Relaxed structures from a DFT study of an ordered monolayer of the silanetriol C8H20O3Si (O-H* + R-Si(OH)3 → O-Si(OH)2R* + H2O, R = octyl) on α-quartz SiO2(10-10) with 7.6 vicinal silanols per nm²; 3.82 molecules per nm², 1 per cell

They can include metastable forms, forms that only their symmetry keeps from distorting, and reference structures, such as a clean host or a free molecule. Many lattices were held, and may come from another functional. Learned potentials proposed many of the starting structures, and made any amorphous part.

A slab (8 C, 22 H, 16 O and 7 Si atoms), relaxed in rev-vdW-DF2 with the first 10 atoms held:
53
Lattice="4.261 -2.3532 0 2.5992 4.7064 0 0 0 42" pbc="T T F"
O 2.27 1.44 1
H 1.326 1.627 1.058
H 5.245 3.174 1.15
O 3.294 -0.99 1.607
Si 2.844 0.477 2.166
O 4.239 1.069 2.729
O 1.736 0.404 3.335
O 2.328 3.493 3.897
Si 5.005 1.331 4.123
Si 1.142 -0.631 4.425
O 4.764 2.844 4.661
O 4.449 0.283 5.241
O 0.931 0.145 5.839
Si 4.992 -0.698 6.417
O 2.171 2.192 6.959
O 3.899 -0.728 7.626
O 4.545 2.251 8.11
Si 2.955 2.471 8.357
Si 3.334 -1.833 8.688
O 2.729 4.008 8.839
O 2.401 1.506 9.558
H 2.699 0.563 9.683
O 3.088 -1.05 10.11
H 1.477 1.851 10.857
O 5.14 -0.334 11.643
Si 3.756 -1.237 11.668
O 2.467 4.241 11.811
H 6.026 1.198 11.912
H 2.12 0.237 12.803
H 3.754 2.571 12.968
C 2.727 -0.637 13.085
C 4.443 2.983 13.725
H 3.462 -0.267 13.829
H 5.071 2.141 14.069
H 0.516 -0.258 14.595
H 1.883 2.278 14.614
C 3.628 3.518 14.904
C 2.593 2.523 15.429
H 1.718 -0.897 15.722
H 3.091 1.569 15.69
H 4.285 -0.478 16.324
H 5.615 1.661 16.395
C 1.821 3.041 16.643
C 5.007 -0.278 17.142
H 1.209 1.098 17.377
H 2.532 3.253 17.466
H 2.445 -0.957 18.07
H 3.785 1.206 18.133
C 4.251 0.232 18.37
C 3.185 -0.747 18.862
H 3.634 -1.711 19.152
H 4.975 0.432 19.183
H 2.639 -0.353 19.733

A slab (8 C, 22 H, 16 O and 7 Si atoms), relaxed in rev-vdW-DF2 with the first 10 atoms held:
53
Lattice="4.261 -2.3532 0 2.5992 4.7064 0 0 0 42" pbc="T T F"
O 2.27 1.44 1
H 1.326 1.627 1.058
H 5.245 3.174 1.15
O 3.294 -0.99 1.607
Si 2.844 0.477 2.166
O 4.239 1.069 2.729
O 1.736 0.404 3.335
O 2.328 3.493 3.897
Si 5.005 1.331 4.123
Si 1.142 -0.631 4.425
O 4.764 2.844 4.661
O 4.446 0.281 5.24
O 0.94 0.147 5.841
Si 5.01 -0.693 6.412
O 2.193 2.216 6.923
O 3.948 -0.731 7.649
O 4.573 2.259 8.05
Si 2.986 2.467 8.323
Si 3.353 -1.85 8.679
O 2.739 3.985 8.865
O 2.438 1.492 9.51
H 2.729 0.551 9.639
O 3.063 -1.101 10.101
H 1.403 1.585 10.814
O 0.954 1.267 11.638
Si 3.579 -1.232 11.725
H 2.127 3.433 11.94
H 2.127 0.47 12.316
H 4.772 1.573 12.463
C 5.839 1.85 12.512
O 2.994 0.026 12.556
H 2.643 2.099 13.875
C 6.321 1.814 13.982
H 0.491 -0.141 14.062
H 5.271 -0.003 14.506
C 2.044 2.745 14.542
H 5.685 2.479 14.596
H 3.228 0.564 15.673
C 2.599 2.609 15.959
H 3.622 3.033 15.995
H 1.615 0.73 16.374
C 2.64 1.147 16.409
H 1.992 3.205 16.668
H 3.844 -1.109 17.464
C 3.223 0.931 17.805
H 4.249 1.344 17.846
H 2.228 -0.953 18.163
C 3.254 -0.543 18.211
H 2.633 1.504 18.547
C 3.833 -0.776 19.606
H 4.855 -0.368 19.684
H 3.882 -1.849 19.852
H 3.219 -0.281 20.376

A slab (8 C, 22 H, 16 O and 7 Si atoms), relaxed in rev-vdW-DF2 with the first 10 atoms held:
53
Lattice="4.261 -2.3532 0 2.5992 4.7064 0 0 0 42" pbc="T T F"
O 2.27 1.44 1
H 1.326 1.627 1.058
H 5.245 3.174 1.15
O 3.294 -0.99 1.607
Si 2.844 0.477 2.166
O 4.239 1.069 2.729
O 1.736 0.404 3.335
O 2.328 3.493 3.897
Si 5.005 1.331 4.123
Si 1.142 -0.631 4.425
O 4.765 2.844 4.661
O 4.442 0.283 5.242
O 0.947 0.149 5.841
Si 5.028 -0.687 6.407
O 2.224 2.24 6.873
O 3.993 -0.734 7.669
O 4.6 2.271 8.051
Si 3.007 2.466 8.284
Si 3.382 -1.852 8.698
O 2.751 3.967 8.873
O 2.402 1.463 9.421
H 2.668 0.519 9.562
O 3.082 -1.108 10.115
H 1.35 2.021 10.575
O 5.166 -0.195 11.453
Si 3.65 -0.819 11.703
H 2.16 1.025 12.044
H 2.326 3.871 12.262
O 2.659 0.252 12.4
C 6.355 2.43 12.839
H 4.235 2.003 13.141
H 0.39 0.258 13.464
C 5.138 2.19 13.747
H 5.609 0.108 14.115
H 4.929 3.103 14.333
C 5.359 1.014 14.7
H 3.268 0.536 14.967
H 1.991 3.569 15.325
C 4.157 0.724 15.6
H 4.641 -1.359 15.929
H 3.918 1.624 16.199
C 4.38 -0.466 16.533
H 2.29 -0.979 16.771
H 5.262 -0.273 17.176
C 3.173 -0.789 17.413
H 6.248 1.832 17.714
H 2.914 0.097 18.026
C 5.997 2.715 18.331
H 3.887 2.228 18.605
H 4.285 -1.804 18.964
C 4.79 2.401 19.215
H 4.956 1.501 19.829
H 4.569 3.241 19.896
